Computed values

According to PET-OMat-S (machine-learned potential), Ag2MgPd3 (P-3m1, no. 164) has a shear modulus (VRH average) of 30.46 GPa, a polycrystalline Young's modulus (Hill) of 84.01 GPa, a C11 of 190.7 GPa, a C12 of 90.76 GPa, a C13 of 64.51 GPa and a C33 of 219.1 GPa.